DFT results

CdGa2Se3 [C2/m, monoclinic] was studied in r2SCAN, where its ρ_calc equals 5.08 g/cc and its atomization energy per atom equals 3.04 eV per atom.